Simulation summary

With optB88-vdW, we obtain for tetragonal MgCdZn$_2$Te$_4$ (magnesium cadmium zinc telluride) in I-4 a computed widest gap near the Fermi level of 1.356 eV and a computed gap between filled and empty levels of 1.356 eV.
With MACE-MPA-0 (machine-learned potential), we obtain for orthorhombic KInSe (potassium indium selenide) in Cmcm a shear modulus (Hill average) of 10.73 GPa, a Young's modulus (Hill average) of 27.46 GPa, a Poisson's ratio (Hill average) of 0.280, a longitudinal speed of sound in a polycrystal of 2.997 km/s, a transverse speed of sound in a polycrystal of 1.657 km/s and an elastic Debye temperature of 171.4 K.
With HSE, we obtain for monoclinic Sr$_4$Cu$_4$Si$_7$Ge in Cm a density of states within about 0.4 eV of the Fermi level of 0.272 states/eV per atom.
Calculations on tetragonal MgSc$_3$Ru$_2$ intermetallic in P4/mmm with WC yield a density of states within about 0.4 eV of the Fermi level of 0.590 states/eV per atom.
Calculations on the (10-10) surface of hexagonal Nb$_2$NiAl$_3$ intermetallic in P6$_3$/mmc (13.3 Å film) with r²SCAN yield a density of states within about 0.2 eV of the Fermi level of 0.507 states/eV per atom.
Calculations on hexagonal SrAuAs (strontium gold arsenide) in P-6m2 with GGA-PBEsol yield a lattice constant a of 4.443 Å and a lattice constant c of 12.69 Å.
With BLYP, we obtain for the (100) surface of La4GaSb in C2/c (12.3 Å film) a density of states within about 0.2 eV of the Fermi level of 1.512 states/eV per atom.
With GGA-PBEsol, we obtain for tetragonal CrTiCN in P4mm a lowest optical phonon at the zone centre (negative if imaginary) of 113.1 cm⁻¹.
With r²SCAN, we obtain for a neutral vacant lead site (site 4 of 4) in orthorhombic Pb$_8$SSe$_7$ in Pmmm (32-atom cell, from the pure elements) (remark: doubtful) a formation energy of 2.28 eV.
With DD-r²SCANH, we obtain for neutral argon in an interstitial position in cubic Ba$_6$HfO$_8$ (barium hafnium oxide) in Fm-3m (30-atom cell) a computed widest gap near the Fermi level of 4.849 eV and a computed gap between filled and empty levels of 4.849 eV.
With HSE, we obtain for tetragonal Na$_2$CdGeO$_4$(100) in I-4 (10.3 Å film) a computed band gap of 3.30 eV.
Calculations on Sb substituting for P (next to 2 Hf and 4 Zr) in HfZr3P4 in Pm-3m (1 in 16) with r²SCAN+SOC yield a substitution energy of 2.14 eV.
With HSE12s, we obtain for trigonal TlNO$_2$(10-10) in P3$_1$21 (11.1 Å film) a computed band gap of 3.48 eV.
Calculations on a neutral vacant titanium site (15-fold site) in orthorhombic Ti$_4$N (titanium nitride) in Cmmm (30-atom cell) with r²SCAN yield a mean outward shift of the defect site's first shell of neighbours of 0.069 Å and a largest shift of a host atom of 0.089 Å.
With GGA-PBEsol, we obtain for ZrGa2Al3 in C2/c a formation energy of -0.31 eV/atom.
With HSE, we obtain for tetragonal HfSiO$_4$ in I4$_1$/amd a computed widest gap near the Fermi level of 7.227 eV and a computed gap between filled and empty levels of 7.227 eV. Measurements on HfSiO4 (amorphous) find a band gap of 6.0 eV.
With DFT-LDA, we obtain for the (10-10) surface of trigonal Nb$_2$Ru intermetallic in P-3m1 (15.6 Å film) a density of states within about 0.2 eV of the Fermi level of 0.763 states/eV per atom.
Calculations on a (10-10) surface slab of MnNi$_5$ intermetallic (about 7 Å thick ({11-20} on the underlying hexagonal axes), with Pd for the outermost Ni) with r²SCAN yield a density of states within about 0.2 eV of the Fermi level of 0.881 states/eV per atom, a spin polarisation near the Fermi level of -74.28 % and a largest spin moment on one atom of 3.806 μB.
Calculations on a (101) film of Mg4GaSn (about 11 Å thick ({111} on the underlying cubic axes), with Li for the outermost Mg) with GGA-PBEsol yield a mean distance to the nearest neighbour of 2.789 Å, a height between the outermost atoms of 9.202 Å and a distance from a replaced site to the nearest atom of the rest of the film of 2.777 Å.
Calculations on nitrogen replacing boron (7-fold site) in rhombohedral NiB$_4$ (nickel boride) in R-3m (1 in 52) with AM05 yield a density of states within about 0.4 eV of the Fermi level of 0.177 states/eV per atom.
With GGA-PBEsol, we obtain for a neutral vacant oxygen site (next to 3 Cr and 1 Mn) in rhombohedral Mn$_2$Cr$_3$FeO$_8$ (manganese chromium iron oxide) in R-3m (28-atom cell, from the pure elements) (remark: doubtful) a formation energy of 4.86 eV.
Calculations on cadmium replacing aluminum (site 2 of 3) in monoclinic ScGa$_3$Al$_3$N$_7$ (scandium gallium aluminum nitride) in Cm (1 in 9) with GGA-PBEsol yield a net spin moment of the cell of 1 μB and a largest spin moment on one atom of 0.152 μB.
With DFT-LDA, we obtain for cubic IrO$_2$ (iridium oxide) in Pa-3 a density of states within about 0.4 eV of the Fermi level of 0.609 states/eV per atom.
With HSE, we obtain for a neutral vacant oxygen site (site 3 of 8) in monoclinic NbTi$_3$O$_8$ (niobium titanium oxide) in Cm (36-atom cell) a density of states within about 0.4 eV of the Fermi level of 0.260 states/eV per atom.